Simulation summary

interstitial O atom in the vicinity of the a-Al2O3/a-InGaZn4O7 interface, 2.3 Å into the amorphous Al2O3 from interface 2, bonded to 3 Al at charge 0, bonded to 3 Al at charge -2 by TASK (remark: one site in one model; the defect moves or rebonds away from this site; not converged with the cell's size; the same calculation in HSE06 missed its lab check) → E_t − E_v (0/-2), a-InGaZn4O7 0.55 eV
N_O + H near the interface of amorphous HfO2 on amorphous InGaZn4O7, 2.7 Å into the amorphous InGaZn4O7 from interface 1 by TASK (remark: one site in one model; a metastable level in HSE06; the glass itself may hold the carrier; the passivant doesn't stay bonded at the defect; includes a wider rearrangement of the stack; its depth differs with its charge; the same calculation in HSE06 missed its lab check) → E_t − E_v (+3/+2), a-InGaZn4O7 1.53 eV